First-principles data

## ordered In0.5Al0.5S (C2)
PET-OMat-S (machine-learned potential) results
remark: doubtful: it relaxed to a cell whose proportions differ from the given one's by over 8%
Voigt–Reuss–Hill shear modulus: 5.77 GPa
isotropic Young's modulus in the Voigt–Reuss–Hill (VRH) scheme: 14.07 GPa
Poisson's ratio (Voigt–Reuss–Hill average): 0.219
longitudinal acoustic velocity (polycrystalline average): 2.423 km/s
shear sound speed (polycrystalline): 1.453 km/s
Debye temperature (elastic): 151.9 K

## Pd-Au-In compound PdAu3In2 (C2/m), (100) surface plane, d_slab = 11.9 Å
DFT-LDA results
remark: doubtful: it includes the strain energy of another functional's geometry
E_surf: 1.53 J/m²

## AuSnSbTe3 (P21/m), Cl substituting for Te (next to 3 Au, 1 Sb and 2 Sn), 1 in 12
GGA-PBEsol results
unit-cell edge length a: 8.473 angstrom
lattice constant b: 4.261 angstrom
unit cell dimension c: 9.606 angstrom
average distance from the impurity site to the 6 nearest atoms: 3.455 angstrom
relative change in mean atomic volume: -0.880 %

## MgZnGa4Se6Te2 (C2)
r²SCAN results
reciprocal of the direction-averaged inverse hole effective mass: 0.373 m₀
excess enthalpy over a mechanical mixture of C2 MgGa2Se3Te and C2 ZnGa2Se3Te: 17.78 meV/atom

## Zr2N2Te (P63/mmc)
r²SCAN results
DOS within ~0.2 eV of EF: 0.091 states/eV per atom

## Sn2Sb2Te5 (P-3m1), neutral vacant Te site (next to 3 Sb), supercell size: 36 atoms, reference: pure elements
rev-vdW-DF2 results
E_f: 1.70 eV

## Sc-Co-Zn compound Sc4Co3Zn (P4/mmm), Al substitutional on Zn, sublattice concentration 1/4
r²SCAN+rVV10 results
remark: doubtful
total spin moment ms of the cell: 3.797 μ_B

## ordered NbW0.25Mo0.75 (P4/mmm)
HISS results
DOS within ~0.4 eV of EF: 0.634 states/eV per atom

## SrSiO3 (strontium metasilicate) (Pm-3m), Ir substitutional on Sr, sublattice concentration 1/8
TASK results
total spin moment ms of the cell: 3 μ_B
maximum atom-resolved spin moment: 2.502 μ_B

## scandium phosphide (Sc3P2) (Pnma), As substitutional on P (7-fold site), sublattice concentration 1/16
r²SCAN results
unit-cell edge length a: 6.958 angstrom
lattice constant b: 3.776 angstrom
unit cell dimension c: 14.46 angstrom
average distance from the impurity site to the 7 nearest atoms: 2.717 angstrom
relative change in mean atomic volume: 0.504 %

## indium gallium aluminum antimonide (InGa3AlSb5) (Cm), neutral vacant Ga site (site 2 of 3), 30-atom host supercell
GGA-PBEsol results
remark: doubtful: the moment doesn't fit the electron count, so bands are partly filled on this k-mesh
total spin moment ms of the cell: 0.555 μ_B
maximum atom-resolved spin moment: 0.052 μ_B

## Mg-Rh-Zn compound Mg2Rh2Zn (P4/mbm), (100) surface plane, d_slab = 12.9 Å
GGA-PBEsol results
remark: doubtful
DOS within ~0.2 eV of EF: 0.424 states/eV per atom

## Pt-Cu compound Pt5Cu (P4/mmm), (110) surface plane, d_slab = 7.8 Å
DFT-LDA results
theoretical band gap: 0.00 eV

## Ag4Sc4Cd3InAl4 (Immm)
r²SCAN results
formation enthalpy: -0.25 eV per atom

## CsClF6 (R-3m), S substitutional on Cl, sublattice concentration 1/4
r²SCAN results
total spin moment ms of the cell: 1 μ_B
maximum atom-resolved spin moment: 0.149 μ_B

## Ti7NbN8 (R-3m), Bi substituting for Ti (site 1 of 4), 14.3% Bi
HISS results
DOS within ~0.4 eV of EF: 0.250 states/eV per atom